Formula & Symmetry & Case & Theory & Remark & Result \\
\hline
(101)-oriented alpha-cristobalite SiO$_2$ with 4.9 Q3 Si-OH surface sites per nm² & - & band of the Si-O stretch of OH bonded to Si (mixed with the symmetric N-C stretch of CH3 bonded to N; the higher in wavenumber of 2 such; one mode per cell) at the reacting site before the step O-Mo(NMe2)3* → O-MoH(NMe2)2* + MeN=CH2 (earlier: Mo(NMe2)4 binds at O-H and loses NMe2 as HNMe2), supercell cross-section 1.6 nm² & rev-vdW-DF2 & not checked against measurements & infrared band strength per cell for out-of-plane polarisation 77 km/mol \\
4H-carborundum & P6$_3$mc & Be substitutional on Si next to a vanadium substitutional on Si, most favourable atomic arrangement for each defect charge & r2SCAN meta-GGA & not checked against measurements & minimum principal component of the elastic dipole tensor for q = 0 (positive = expansive) -0.5 eV; second-largest principal component of the elastic dipole tensor for charge state 0 (positive if the defect expands the lattice) 1.7 eV; largest principal value of the elastic dipole tensor in charge state 0 (positive for lattice expansion) 4.7 eV \\